{"formula": "tetragonal Al1 As1 Hf2 Ni2", "sg": "I-42d, no. 122", "case": "+1% [001] uniaxial strain", "xc": "DFT (r2SCAN)", "energy difference ΔE with respect to the unstrained lattice [meV/atom]": 1.058, "uniaxial stress (tension positive) [GPa]": 2.018}
{"formula": "tetragonal Al1 La2 O6 Sc1", "sg": "I4/m, no. 87", "case": "constrained to the La2LuAlO6 lattice", "xc": "hybrid DFT (HSE06)", "mean nearest-neighbour (NN) spacing [Å]": 2.071, "⟨dNN⟩ (Sc site, 6-fold coordination) [Å]": 2.107}